Computed values

With LDA, we obtain for HfIn3N4 in Pm-3m a formation energy from the elements of -0.43 eV/atom.

With MS1, we obtain for Ca2Co2AgAuGe4 in C222 (remark: not the ground state; doubtful: it includes the strain energy of another functional's geometry) a formation energy from the elements of -0.43 eV/atom.